Sr2Cu3O5 in Cmmm was studied in PBEsol+DMFT, where its largest lasting moment of a d shell in the paramagnet equals 0.348 μB, its largest instantaneous moment of a d shell equals 0.908 μB and its mass enhancement of the quasiparticles equals 3.160. Within HSE06, Cu2 Ir1 Ni1 in C2/m (biaxially strained by +2% in the (100) plane) is found to have a calculated band gap of 0.00 eV.